Simulation summary

At the r2SCAN level, ZrSi2-type HfSi2 shows a shear modulus of elasticity of 102 GPa and a Young modulus of 244 GPa.

At the r2SCAN level, GaTlTe2 (space group I4/mcm, #140) shows a theoretical Eg (direct) of 0.88 eV.

As measured, Sc2O3 (Ia-3) has a formation enthalpy of -1910.6 kJ/mol, or -3.9604 eV/atom. According to SCAN, Sc2O3 (space group R-3c, #167) has an E_f of -3.87 eV/atom.

According to r2SCAN, CoBaN (space group Pnma, #62) has a bulk modulus K of 54 GPa.

According to r2SCAN, KPaAs2 (space group R-3m) has a magnetization M of 0.00 Bohr magnetons per atom.

According to derived from r2SCAN and from AFQMC on cohesion (with the RPA's size correction), stannite Cu2ZnSiTe4 (space group I-42m) has an E_coh/V (AFQMC) of 0.1177 eV/Å³.

At the AFQMC on cohesion (with the RPA's size correction) level, Ag3K2RbP2 (space group R-3m, #166) shows an AFQMC atomization energy per atom of 2.615 eV/atom and a correlation fraction of the cohesive energy (E_coh^corr/E_coh) of 60 %.

According to r2SCAN+D4, Sb8Se3 (space group R-3m, #166) has a mass density of 6.21 g/cc, an E_compound − E_competing phases of 24 meV atom⁻¹ and a total density of states (TDOS) at EF of 0.06 per eV per atom.